DFT results

crystal  symmetry  theory  ΔE_f [eV atom⁻¹]  measured
Co₂SiY  R3̄m  PBE  -0.49  -
Be₃N₅ReZn  P2₁  r2SCAN+rVV10  -0.65  -
BaFMnSb  P4/nmm  r²SCAN  -2.09  -
MnS  P4/nmm  PBE  -0.65  MnS (amorphous): formation enthalpy -51.1 kcal/mol, or -1.11 eV/atom (298 K, precipitated)
Rb2Be2O3  Pnma  r2SCAN+rVV10  -2.31  -
ClCrSe  P3m1  PBE  -0.84  -
FeIr₅Lu₃  Imma  LDA  -0.73  -
CaFeMo2O8  P2  r2SCAN+U  -2.20  -
S₄Tl₂Zn  Fd3̄m  HSE06+D3  -0.32  -
AgC₂KO₅  P1̄  r2SCANh  -1.35  -
Ca₂S₄Si  Fd3̄m  r2SCANh  -1.60  -
ScNi3B  Pm-3m  r²SCAN  -0.41  -
ferroelectric PS₃Sn  -  r²SCAN  -0.41  -
AuCl₃Li₂  C222  HSE06  -1.38  -
Hf  Pm3̄n  PBE  0.25  -
Ag₄O₁₂Ta₃Ti  R3̄  r²SCAN  -2.16  -